{"formula": "solid C6H18Cl2NSbSi2 (SMILES C[Si](C)(C)[N]([Sb]([Cl])[Cl])[Si](C)(C)C)", "case": "molecular crystal, space group P32, 9 formula units per primitive cell", "xc": "r²SCAN-D4//rev-vdW-DF2", "remark": "the same calculation in rev-vdW-DF2 missed its lab check on differences between like compounds", "static-lattice sublimation energy [kJ/mol]": 93.9, "sublimation enthalpy at 298 K, estimated as the static lattice energy magnitude minus 2RT [kJ/mol]": 88.9, "dispersion component (D4) of the static energy of sublimation [kJ/mol]": 59.1}
{"formula": "solid Cr(C7H5F3)(C7H5N) (C7H5F3 has SMILES FC(F)(F)c1ccccc1, C7H5N has SMILES N#Cc1ccccc1)", "case": "molecular crystal, space group P21/c, 4 formula units per primitive cell", "xc": "r²SCAN+rVV10//rev-vdW-DF2", "remark": "the same calculation in rev-vdW-DF2 missed its lab check on differences between like compounds", "static-lattice sublimation energy [kJ/mol]": 123.1, "ΔH_subl at T = 298 K [kJ/mol]": 117.8}
{"formula": "solid Ti(C12H14NO)2(NMe2)2 (C12H14NO has SMILES CC([O-])=CC(C)=Nc1ccc(C)cc1)", "case": "molecular crystal, space group P21/c, 4 formula units per primitive cell, hypothetical packing copied from the Hf analogue", "xc": "PBE0-D4//rev-vdW-DF2", "remark": "the same calculation in rev-vdW-DF2 missed its lab check on differences between like compounds", "static-lattice sublimation energy [kJ/mol]": 134.6, "sublimation enthalpy at 298 K, estimated as the static lattice energy magnitude minus 2RT [kJ/mol]": 129.6, "dispersion component (D4) of the static energy of sublimation [kJ/mol]": 164.2}
{"formula": "solid Hf(C14H18)2", "case": "molecular crystal, space group C2221, 8 formula units per primitive cell", "xc": "r²SCAN+rVV10//rev-vdW-DF2", "remark": "the same calculation in rev-vdW-DF2 missed its lab check on differences between like compounds", "static-lattice sublimation energy [kJ/mol]": 154.6, "sublimation enthalpy at 298 K, estimated as the static lattice energy magnitude minus 2RT [kJ/mol]": 149.6}